First-principles data

Calculations on monoclinic Ge₃I₅La₆ [C2/m, No. 12] (r2SCAN structure, axes b < c < a) with r2SCAN+SOC + Boltzmann transport with a constant mean free path (remark: the same calculation in r2SCAN missed its lab check; without dispersion, so weakly bound layers or chains may lie too far apart; so anisotropic that a polycrystal's value can lie far from the mean) yield an orientation-averaged normal Hall coefficient at 295 K (low field, negative for n-type conduction) of -23.6 ×10⁻¹⁰ m³/C.